r²SCAN+rVV10 gives chalcopyrite CuBS$_2$(101)/monoclinic TaON(100) a work of separation per unit area of 0.615 J m⁻², a closest atomic contact across the interface of 1.92 Å and an interface dipole potential of -0.155 eV.
r²SCAN+rVV10 gives body-centered tetragonal In(110)/hexagonal Pt$_2$Ge(10$\bar{1}$1) a work of separation per unit area of 2.54 J m⁻², a closest atomic contact across the interface of 2.67 Å and a work function difference (In minus Pt$_2$Ge) of -1.00 eV.
r²SCAN+rVV10 gives monoclinic Bi$_2$In$_4$S$_9$(001)/cubic LaAlO$_3$(110), lattice match 2 a work of separation per unit area of 1.10 J m⁻², a closest atomic contact across the interface of 2.18 Å and an interface dipole potential of 0.854 eV.
r²SCAN+rVV10 predicts that orthorhombic Sr$_3$Sn$_2$O$_7$(100)/tetragonal ZnGeAs$_2$(100) has a work of separation per unit area of 0.967 J m⁻², a closest atomic contact across the interface of 1.85 Å and an interface dipole potential of -2.57 eV.
r²SCAN+rVV10 predicts that Al(100)/ML MoSe$_2$ has an unrelaxed W$_{sep}$ of 0.427 J m⁻², an interfacial spacing of 3.11 Å, a work function Φ of the contact of 4.39 eV and a vacuum level change (sheet-covered minus bare surface) of 0.113 eV.
r²SCAN+rVV10 with HSE06 band edges gives a cubic AlP(110)/cubic GaN(110) stack a valence band offset E$_v$(AlP) − E$_v$(GaN) of 0.685 eV and a conduction band offset E$_c$(AlP) − E$_c$(GaN) of -0.0532 eV.
HSE06 with spin–orbit coupling gives the InP$_{0.125}$As$_{0.875}$/In$_{0.8125}$Al$_{0.0625}$Ga$_{0.125}$As$_{0.5625}$P$_{0.4375}$ interface grown on InAs$_{0.25}$P$_{0.75}$(001) a conduction band offset E$_c$(In0.8125Al0.0625Ga0.125As0.5625P0.4375) − E$_c$(InP0.125As0.875) of 0.241 eV, a valence band offset E$_v$(InP0.125As0.875) − E$_v$(In0.8125Al0.0625Ga0.125As0.5625P0.4375) of 0.239 eV, a theoretical band gap E$_g$ of InP0.125As0.875 of 0.439 eV and a theoretical band gap E$_g$ of In$_{0.8125}$Al$_{0.0625}$Ga$_{0.125}$As$_{0.5625}$P$_{0.4375}$ of 0.919 eV.
r²SCAN+rVV10 gives tetragonal MnAl(001)/orthorhombic SrBi$_2$Ta$_2$O$_9$(100) (remark: this method failed a lab check: work of separation) a work of separation per unit area of 2.99 J m⁻².